Simulation summary

Crystal	Space group	Functional	Result
Dy2SiO4Se	Pbcm	DFT-r2SCAN	average volume per atom 14 Å3/atom
tetragonal YPd4In6	No. 121	DFT-r2SCAN	real dielectric function ε_1(633 nm) 2.0; dielectric loss factor ε″ at 633 nm wavelength 26
hexagonal LaY3	No. 187	DFT-r2SCAN	reflectance at 450 nm 58 %; reflectance at 550 nm 60 %; reflectance at 633 nm 60 %; reflectance at 650 nm 59 %
YZrB4	P6/mmm	DFT-r2SCAN	V_zz(Y) -0.64 ×10²¹ V/m²; quadrupole asymmetry parameter for yttrium 0.00; V_zz(Zr) 3.84 ×10²¹ V/m²; quadrupole asymmetry parameter for zirconium 0.00; magnitude of e²qQ/h at the Zr site 16.3 MHz; position of the highest-frequency peak in the zirconium NQR spectrum 4.90 MHz